When MoRh4 in I4/mmm is calculated with PBEsol, the elastic constant C33 is 459.1 GPa, the elastic constant C44 is 192.7 GPa, the Poisson's ratio (Hill average) is 0.273, the longitudinal speed of sound in a polycrystal is 6.377 km/s, the transverse speed of sound in a polycrystal is 3.565 km/s and the elastic Debye temperature is 492.1 K. When CuCsF3 in I4/mcm, No. 140 is calculated with r2SCAN, the elastic constant C33 is 135.6 GPa, the elastic constant C44 is 25.68 GPa, the Poisson's ratio (Hill average) is 0.277, the longitudinal speed of sound in a polycrystal is 3.454 km/s, the transverse speed of sound in a polycrystal is 1.920 km/s and the elastic Debye temperature is 250.4 K. We ran PBEsol on Al5Sc4Mg in P4/mmm, No. 123 and found that its elastic constant C33 is 79.06 GPa, its elastic constant C44 is 83.46 GPa, its Poisson's ratio (Hill average) is 0.262, its longitudinal speed of sound in a polycrystal is 6.588 km/s, its transverse speed of sound in a polycrystal is 3.741 km/s and its elastic Debye temperature is 465.7 K. When Zr2Ag3 in I4/mmm is calculated with PBEsol, the elastic constant C33 is 128.6 GPa, the elastic constant C44 is 73.37 GPa, the Poisson's ratio (Hill average) is 0.347, the longitudinal speed of sound in a polycrystal is 4.384 km/s, the transverse speed of sound in a polycrystal is 2.120 km/s and the elastic Debye temperature is 265.9 K. When CaRh2Ge2 in P4/nmm is calculated with PBEsol, the elastic constant C33 is 169.7 GPa, the elastic constant C44 is 36.85 GPa, the Poisson's ratio (Hill average) is 0.373, the longitudinal speed of sound in a polycrystal is 4.913 km/s, the transverse speed of sound in a polycrystal is 2.212 km/s and the elastic Debye temperature is 285.8 K. When ordered Sn0.0625Si0.4375Ge0.5 in P3m1, No. 156 is calculated with PBEsol, the elastic constant C33 is 177.8 GPa, the elastic constant C44 is 40.78 GPa, the Poisson's ratio (Hill average) is 0.230 and the Vickers hardness (empirical estimate) is 7.584 GPa. We ran r2SCAN+rVV10 on HfTe in P4/nmm, No. 129 and found that its elastic constant C33 is 41.21 GPa, its elastic constant C44 is 29.93 GPa and its Poisson's ratio (Hill average) is 0.222. We ran PBEsol on Ta2BP in P63/mmc, No. 194 and found that its elastic constant C33 is 440.8 GPa, its elastic constant C44 is 231.5 GPa, its Poisson's ratio (Hill average) is 0.226, its longitudinal speed of sound in a polycrystal is 6.055 km/s, its transverse speed of sound in a polycrystal is 3.603 km/s and its elastic Debye temperature is 496.0 K. When MgPdO3 in R-3 is calculated with r2SCAN, the elastic constant C33 is 237.0 GPa, the elastic constant C44 is 88.33 GPa, the Poisson's ratio (Hill average) is 0.298, the longitudinal speed of sound in a polycrystal is 7.077 km/s, the transverse speed of sound in a polycrystal is 3.793 km/s and the elastic Debye temperature is 575.8 K. When SnMoTi in I4/mmm, No. 139 is calculated with PBEsol, the elastic constant C33 is 185.2 GPa, the elastic constant C44 is 52.99 GPa, the Poisson's ratio (Hill average) is 0.317, the longitudinal speed of sound in a polycrystal is 5.090 km/s, the transverse speed of sound in a polycrystal is 2.636 km/s and the elastic Debye temperature is 331.6 K. We ran PBEsol on TiWNb2C4 in R3m, No. 160 and found that its elastic constant C33 is 554.2 GPa, its elastic constant C44 is 246.1 GPa, its Poisson's ratio (Hill average) is 0.228, its longitudinal speed of sound in a polycrystal is 8.142 km/s, its transverse speed of sound in a polycrystal is 4.832 km/s and its elastic Debye temperature is 726.9 K. We ran PBEsol on Y4AgIn in P4/mmm and found that its elastic constant C33 is 77.82 GPa, its elastic constant C44 is 47.03 GPa, its Poisson's ratio (Hill average) is 0.284, its longitudinal speed of sound in a polycrystal is 3.960 km/s, its transverse speed of sound in a polycrystal is 2.176 km/s and its elastic Debye temperature is 241.1 K.